Calculated properties

HSE06 gives Si_{Al}–C_{O} in α-aluminium oxide (R-3c) (charge +1, spin 1, about C1 symmetry, nucleus: C with 1 Si at 1.83 Å and 3 Al at 2.00 to 2.18 Å, part of the defect and with the most spin) a smallest-magnitude principal value of the ¹³C hyperfine tensor of -38.9 MHz, a ¹³C hyperfine tensor eigenvalue with the second-largest absolute value of 62.3 MHz, a largest-magnitude principal component of the carbon-13 HFC tensor of 70.6 MHz and a part of the ¹³C hyperfine constant a_iso due to core-electron spin polarization of -79.1 MHz. HSE06 predicts that V_{C}–Mg_{C} in cubic diamond (carbon) (charge +1, spin 3/2, about C2h symmetry, nucleus: C with 3 C at 1.48 to 1.52 Å and 1 Mg at 2.10 Å, 2.79 Å from the atom with the most spin, mean of 4 alike) (remark: a state with opposed spins is lower; the ground state is unsure) has a smallest-magnitude principal value of the ¹³C hyperfine tensor of 20.0 MHz, a ¹³C hyperfine tensor eigenvalue with the second-largest absolute value of 20.3 MHz, a largest-magnitude principal component of the carbon-13 HFC tensor of 54.0 MHz and a part of the ¹³C hyperfine constant a_iso due to core-electron spin polarization of -12.7 MHz.